We ran HSE on Hf4PdPtNi2Si4 (space group Pm, No. 6) and found that its CBM effective mass is 0.65 m_e.
We ran r²SCAN on Li2BaGeS3Se (space group Cm) and found that its CBM effective mass is 0.44 m_e.
We ran GGA-PBEsol on CdMg7S5Se3 (space group P3m1) and found that its CBM effective mass is 0.25 m_e.
When Ba3SrNb2O9 (space group P-3m1, No. 164) (under +4.5% shear between [0001] and [11-20]) is calculated with r²SCAN (remark: doubtful), the CBM effective mass is 0.86 m_e.
When P4S9 (space group P21/c) is calculated with HSE06+D3(BJ) (remark: doubtful: the k-points may have missed a band edge, or a crossing of bands), the CBM effective mass is 1.26 m_e.
When Li4OBr2 (space group I4/mmm, No. 139) (+2% biaxial strain parallel to (110), zero out-of-plane strain) is calculated with AM05, the CBM effective mass is 0.41 m_e.
When Y6WS12 (space group R-3, No. 148) is calculated with r²SCAN, the CBM effective mass is 0.90 m_e.
We ran GGA-PBEsol on Ir2SbAsS2 (space group P21, No. 4) and found that its CBM effective mass is 0.59 m_e.